Computed values

## ordered ZnGe0.5Si0.5N2 (I-4, No. 82), conduction electrons
r²SCAN + SOC results
maximum S²σ/τ at 300 K: 2.1 ×10¹⁰ W/(m K² s)
maximum S²σ/τ at 600 K: 5.8 ×10¹⁰ W/(m K² s)
maximum S²σ/τ at 900 K: 10 ×10¹⁰ W/(m K² s)

## Cs2NaBiCl6 (Fm-3m), holes
HSE06 + SOC results
maximum S²σ/τ at 300 K: 19 ×10¹⁰ W/(m K² s)
maximum S²σ/τ at 600 K: 24 ×10¹⁰ W/(m K² s)
maximum S²σ/τ at 900 K: 25 ×10¹⁰ W/(m K² s)

## monoclinic MgB12C2, positive charge carriers (holes)
r²SCAN + SOC results
maximum S²σ/τ at 300 K: 21 ×10¹⁰ W/(m K² s)
maximum S²σ/τ at 600 K: 55 ×10¹⁰ W/(m K² s)
maximum S²σ/τ at 900 K: 76 ×10¹⁰ W/(m K² s)

## SrZn2P2 (P-3m1, No. 164), positive charge carriers (holes)
HSE06 + SOC results
maximum S²σ/τ at 300 K: 7.0 ×10¹⁰ W/(m K² s)
maximum S²σ/τ at 600 K: 24 ×10¹⁰ W/(m K² s)
maximum S²σ/τ at 900 K: 45 ×10¹⁰ W/(m K² s)

## ZrTi2N4 (Cmcm, No. 63), positive charge carriers (holes)
r²SCAN + SOC results
remark: The undoped crystal's own electrons and holes change the coefficient by 10 μV/K or more up to 10²¹ per cm³ at 300 K, up to 10²¹ at 600 K and up to 10²¹ at 900 K, and the second set's often at heavier doping and lower temperature too. Those values hang on the overlap, and on giving electrons and holes the same relaxation time. r2SCAN can close a real gap. HSE06 gives these bands no gap
maximum S²σ/τ at 300 K: 0.64 ×10¹⁰ W/(m K² s)
maximum S²σ/τ at 600 K: 3.7 ×10¹⁰ W/(m K² s)
maximum S²σ/τ at 900 K: 7.7 ×10¹⁰ W/(m K² s)

## AgAlGeSe4 (I-4, No. 82), conduction electrons
HSE06 + SOC results
peak relaxation-time-normalized power factor at 300 K with S at least 100 μV K⁻¹ in absolute value: 5.0 ×10¹⁰ W/(m K² s)
peak relaxation-time-normalized power factor at 600 K with S at least 100 μV K⁻¹ in absolute value: 20 ×10¹⁰ W/(m K² s)

## ordered BeTe0.75Se0.25 (P-4m2, No. 115), conduction electrons
HSE06 + SOC results
peak relaxation-time-normalized power factor at 300 K with S at least 100 μV K⁻¹ in absolute value: 6.0 ×10¹⁰ W/(m K² s)
peak relaxation-time-normalized power factor at 900 K with S at least 100 μV K⁻¹ in absolute value: 42 ×10¹⁰ W/(m K² s)

## HgBeS2 (I-42d, No. 122), positive charge carriers (holes)
HSE06 + SOC results
maximum S²σ/τ at 300 K: 16 ×10¹⁰ W/(m K² s)
maximum S²σ/τ at 600 K: 44 ×10¹⁰ W/(m K² s)
maximum S²σ/τ at 900 K: 63 ×10¹⁰ W/(m K² s)

## Ac2O3 (P-3m1), electrons
HSE06 + SOC results
peak relaxation-time-normalized power factor at 300 K with S at least 100 μV K⁻¹ in absolute value: 2.4 ×10¹⁰ W/(m K² s)

## CaBiO3 (P21/c, No. 14), conduction electrons
r²SCAN + SOC results
remark: The undoped crystal's own electrons and holes change the coefficient by 10 μV/K or more up to 10¹⁸ per cm³ at 900 K, and the second set's often at heavier doping and lower temperature too. Those values hang on the gap, and on giving electrons and holes the same relaxation time. r2SCAN usually makes a gap too narrow. HSE06 gives these bands a gap of 1.44 eV
maximum S²σ/τ at 300 K: 7.8 ×10¹⁰ W/(m K² s)
maximum S²σ/τ at 600 K: 26 ×10¹⁰ W/(m K² s)
maximum S²σ/τ at 900 K: 46 ×10¹⁰ W/(m K² s)

## C8H8Cl2N4Zn (Ccce, No. 68), conduction electrons
r²SCAN + SOC results
maximum S²σ/τ at 300 K: 8.1 ×10¹⁰ W/(m K² s)
maximum S²σ/τ at 600 K: 12 ×10¹⁰ W/(m K² s)
maximum S²σ/τ at 900 K: 12 ×10¹⁰ W/(m K² s)

## Cu2ZnGeSe4 (I-4), electrons
r²SCAN + SOC results
remark: The undoped crystal's own electrons and holes change the coefficient by 10 μV/K or more up to 10¹⁸ per cm³ at 600 K and up to 10¹⁹ at 900 K, and the second set's often at heavier doping and lower temperature too. Those values hang on the gap, and on giving electrons and holes the same relaxation time. r2SCAN usually makes a gap too narrow. HSE06 gives these bands a gap of 0.99 eV
peak relaxation-time-normalized power factor at 300 K with S at least 100 μV K⁻¹ in absolute value: 1.0 ×10¹⁰ W/(m K² s)

## PbPo (Fm-3m), electrons
r²SCAN + SOC results
remark: The undoped crystal's own electrons and holes change the coefficient by 10 μV/K or more up to 10²⁰ per cm³ at 300 K, up to 10²⁰ at 600 K and up to 10²⁰ at 900 K, and the second set's often at heavier doping and lower temperature too. Those values, of which some even have their sign reversed, hang on the overlap, and on giving electrons and holes the same relaxation time. r2SCAN can close a real gap. HSE06 gives these bands no gap
maximum S²σ/τ at 300 K: 20 ×10¹⁰ W/(m K² s)
maximum S²σ/τ at 600 K: 63 ×10¹⁰ W/(m K² s)
maximum S²σ/τ at 900 K: 110 ×10¹⁰ W/(m K² s)

## Al2GeS (I-42d), holes
r²SCAN + SOC results
maximum S²σ/τ at 300 K: 33 ×10¹⁰ W/(m K² s)
maximum S²σ/τ at 600 K: 71 ×10¹⁰ W/(m K² s)
maximum S²σ/τ at 900 K: 91 ×10¹⁰ W/(m K² s)

## Sr3Al2WO9 (P-3m1), holes
HSE06 + SOC results
maximum S²σ/τ at 300 K: 21 ×10¹⁰ W/(m K² s)
maximum S²σ/τ at 600 K: 52 ×10¹⁰ W/(m K² s)
maximum S²σ/τ at 900 K: 71 ×10¹⁰ W/(m K² s)

## C8H6CdClN3O3S (P21, No. 4), conduction electrons
HSE06 + SOC results
remark: The electrons are so heavy that they may hop rather than move in bands, which the calculation assumes
maximum S²σ/τ at 300 K: 4.5 ×10¹⁰ W/(m K² s)
maximum S²σ/τ at 600 K: 4.7 ×10¹⁰ W/(m K² s)
maximum S²σ/τ at 900 K: 4.0 ×10¹⁰ W/(m K² s)